Computed values

| formula | symmetry | functional | magnetic moment [μB/atom] |
|---|---|---|---|
| rhombohedral Al3 Fe1 Nb1 Sc1 | R-3m | DFT (r2SCAN) | 0.32 |